First-principles data

crystal; case; theory; tail gauche bond count [per cell]; number of adsorbate–surface bonds averaged over the molecules [per molecule]; average O(molecule)–Ir(surface) bond distance [angstrom]
clean Ir(111); ordered monolayer of the sulfonic acid C4H10O3S (R-SO3H → RSO3* + ½ H2, R = butyl), 4.49 molecules per nm², 2 per cell; rev-vdW-DF2; 0; 2; 2.15